First-principles data

Task: estimate the PBE result for Al2NP(11-20) in R3m (5.2 Å thick film).
Answer: ionization energy 5.21 eV

Q: What does r2SCAN give for the (0001) surface of beta-Si3N4 in P63/m (7.3 Å film)?
A: The ionization energy is 6.00 eV.

Task: estimate the HSE06 result for an atomically thin sheet of In3GaTe2Se2 in Cm (2L) (remark: doubtful).
Answer: ionization energy 5.67 eV

Task: estimate the LDA result for an atomically thin sheet of PbO in Pmn2_1 (2L).
Answer: ionization energy 4.94 eV